Calculated properties

crystal, space group, case, method, remark, result
"Si-Si bond oxidation by H2O2 with F⁻ ions in aqueous solution, SiH(OH)2-SiH3 cluster model of silicon", -, "3 additional explicit water molecules, 1 M preassociated etchant, stepwise oxidation", DLPNO-CCSD(T)/CBS//B3LYP-D4 plus ωB97M-V/SMD solvation, this method missed its lab check, "ΔG‡(25 °C, largest rise from reactants or any earlier minimum) 58.1 kJ/mol; log10(k_Eyring/s⁻¹) per bond at 25 °C with 1 mol/L pre-associated etchant 2.6"
ZnSnO3 in the amorphous state, -, "reaction Sn-O + H2 → Sn-H + H-O of one molecule with one Sn-O bond, saddle point for a typical Sn–O bond (2 Å), Sn coordinated by 5 O, leaving O coordinated by 2 Sn and 1 Zn, angles to the bond 126° and 132°", r²SCAN+rVV10, a learned potential made the glass; reducing the cations instead may be far more favourable; the attacked bond doesn't fully break, "imaginary normal-mode frequency with the remainder of the glass matrix immobilized 845 cm^-1; Sn(attacked)–O(leaving) distance 2.11 Å; Sn(attacked)–H(attacking, from the molecule) distance 2.31 Å; internuclear distance r between the attacking and transferred H atoms of the molecule 1.12 Å; r(leaving O···transferred H) 1.13 Å"
"bare Au(100) following sulfur adsorption, 17.8 × 10¹⁴ cm⁻² S added", -, "reaction S(g) → S(surface), 1.34 nm² supercell", r²SCAN+rVV10, "this method missed its lab check; a rebuilt layer, which a real surface needn't reach", mean reaction energy between zero coverage and this coverage -3.29 eV
PtAl2 (platinum dialuminide), Fm-3m, "Ni at the Pt position (Ni_Pt), Δμi ≤ 0 and vacancy E_f ≥ 0 as the only bounds on the rich limits, no limits from other compounds", optB86b-vdW on r²SCAN geometries, not checked against measurements, "Ni impurity formation energy in the Pt-rich limit, referenced to bulk Ni 1.35 eV; Ni impurity formation energy in the Al-rich limit, referenced to bulk Ni -1.30 eV"
bare Ir(111) surface, -, "band of the Si-Cl stretch of Cl bonded to Ir and Si (mixed with the symmetric Ir-Si stretch of SiH bonded to Cl and two Ir; the higher in wavenumber of 2 such; one mode per cell) at the reacting site before the step SiH2Cl* → SiH2* + Cl* (earlier: SiH2Cl2 dissociates at its bond to Cl), 1.0 nm² surface cell", rev-vdW-DF2, "one H had left the Si atom beforehand, which the equation doesn't show", mean length of the bonds involved in the stretch 2.148 Å
"otherwise clean GaAs(110), strained by −3.0% in its plane", -, "reaction CH3* + H* → CH4(g) (recombinative desorption) at two bonded surface atoms (Ga-CH3 and As-H), 1.27 nm² cell", RPBE//r²SCAN+rVV10, r2SCAN+rVV10 missed its lab check on barriers; a higher saddle may lie on the way, "E_act 1.43 eV; Ea,rev (from adsorbed products) 2.08 eV"
SiH4 adsorbed on the CH3O-precovered Si-terminated TaSi2(10-12) surface (7.9 CH3O/nm²), -, supercell area of 1.53 nm², optB88-vdW//rev-vdW-DF2, the same calculation in rev-vdW-DF2 missed its lab check on clean surfaces; the surface itself rearranges; the layer rearranges into a lower form than its reference; an adsorbed state may be short-lived; it may split as it lands; the layer has a lower arrangement that the search missed; the search may have missed a lower arrangement of the layer; may include a further rebuilding of the surface, E_ads (negative if bound) -0.28 eV
"Cl-dosed clean W(110), 7.1 Cl atoms/nm²", -, "one impact of a neutral 25 eV Ar atom, incident at 0° to the surface normal, trajectory 1.48 Å from Cl (height 1.9 Å above the top) and 0.57 Å from a top-level W, 0 K slab, depth zero at the host's highest atom and increasing inward", r²SCAN molecular dynamics, "one trajectory, not a mean", instantaneous separation r between the projectile and its nearest neighbour at 44 fs 1.87 Å; instantaneous separation r between the projectile and its nearest neighbour at 70.7 fs 2.24 Å; instantaneous separation r between the projectile and its nearest neighbour at 95.7 fs 3.14 Å; instantaneous separation r between the projectile and its nearest neighbour at 119.5 fs 3.50 Å; instantaneous separation r between the projectile and its nearest neighbour at 143.2 fs 4.11 Å
short-circuited Zr/wz-Zn0.67Mg0.33O/Zr heterostructure with all layers (0001)-oriented, -, "8 cation planes thick, ordered alloy with zigzag chains of the minority cation, hcp Zr strained to the film, single domain, planes numbered from the interface P points away from", r²SCAN+rVV10, not checked against measurements; an interface reacted, out-of-plane polar cation–anion displacement in cation layer 7 0.69 Å; out-of-plane polar cation–anion displacement in cation layer 8 -3.04 Å
adsorbed Ag6 cluster on the basal plane of monolayer 1T-SnS2, -, "lowest-energy structure found, unreacted with the surface", GGA-PBEsol, the same calculation in r2SCAN+rVV10 missed its lab check, energy gain per atom on clustering of isolated adatoms (positive if clustering is favourable) 0.22 eV; E_(N−1) + E1 − EN (adsorbed clusters and isolated adatom) 0.37 eV; formation energy per metal atom (reference: bulk metal) 0.93 eV; binding energy per atom relative to free atoms (positive = bound) 2.16 eV; energy to split into supported clusters of 4 and 2 atoms 1.00 eV; energy to split into supported clusters of 3 and 3 atoms 0.83 eV
monoclinic hafnia, P21/c, "Ca–Ti defect pair (Ca_Hf–Ti_Hf), charge -1, spin 1/2, about C1 symmetry, nucleus: Ti with 6 O at 1.84 to 2.16 Å, part of the defect, 2.78 Å from the atom with the most spin", HSE, transition-metal guests' couplings missed their lab check; this charge is never the stable one, "⁴⁷Ti isotropic hyperfine coupling constant 2.16 MHz; axial component of the ⁴⁷Ti hyperfine tensor, (A∥ − a_iso)/2 0.09 MHz"
pristine Cu2O (111) facet, -, "surface Cu atom (bonded to 2 H and O, and to C of the adsorbate; 0.6 Å below the adsorbate-free surface's top heavy atom) beside reacted AlMe2(OiPr) (split into C4H10AlO (on Cu and O) and CH3 (on O)), surface coverage 0.81 nm⁻²", HSE06 ΔSCF on r²SCAN+rVV10 geometries, "its lab check passed, but had no case like this; another termination may be more stable; the surface is metastable, as it has a lower form; includes a rearrangement of the slab; other products may be lower; less sure for a transition metal in a compound", Cu 2p3/2 CLS relative to the substrate component 0.76 eV
non-crystalline Ga-Zn oxide of metal composition Ga:Zn = 1:1, -, "Zn atom (bonded to 4 O; to 5 O without the defect; 2.28 Å from the defect) at an O vacancy (charge +2; the missing O was bonded to 2 Ga and 2 Zn; nearest metals Ga at 1.9 Å, Zn at 2.2 Å, Zn at 2.3 Å, Ga at 3.3 Å and Zn at 3.6 Å)", LAK on r²SCAN geometries, such values missed their lab check; a learned potential made the glass; includes a lasting rearrangement of the glass, nuclear quadrupole coupling constant C_Q of ⁶⁷Zn 18.7 MHz
amorphous Ga-Zn oxide (Ga:Zn = 5:1), -, "O atom (bonded to 3 Ga at 1.85 to 1.95 Å), defect-free, quenched sample 3", HSE06 on r²SCAN geometries, such values missed their lab check; a learned potential made the glass, C_Q (e²qQ/h) of ¹⁷O 5.17 MHz
a-In–Ga–Zn–O with cation ratio In:Ga:Zn = 2:1:3, -, "In atom (neighbours O at 2.09, 2.12, 2.18, 2.19 and 2.31 Å; H at 2.06 Å; nearest metal Zn at 3.12 Å; 2.06 Å from the defect) at an O vacancy holding one H (charge 0; as H on metal; the missing O was bonded to 1 In and 2 Zn; nearest metals Zn at 1.9 Å, In at 2.2 Å, Zn at 2.2 Å, In at 2.8 Å and Zn at 3.1 Å)", r²SCAN, a learned potential made the glass; it may ionize in a larger cell; this form is never the stable one in HSE06, integrated s spin density within the atom's PAW sphere 0.002 electrons; spin-up minus spin-down p occupancy of the atom's PAW sphere 0.004 electrons; d-projected spin population within the atomic PAW sphere 0.003 electrons
rutile germania, -, "Co at the Ge position (Co_Ge), charge 0, spin 1/2, about D2h symmetry, nucleus: O with 3 Ge at 1.87 to 1.91 Å, 3.35 Å from the atom with the most spin, mean of 4 alike", HSE, -, smallest-magnitude principal value of the ¹⁷O hyperfine tensor 0.09 MHz; intermediate-magnitude principal value of the ¹⁷O hyperfine tensor 0.21 MHz; ¹⁷O principal hyperfine coupling constant (largest in magnitude) -1.10 MHz; core-polarisation term of the isotropic ¹⁷O HFCC 0.07 MHz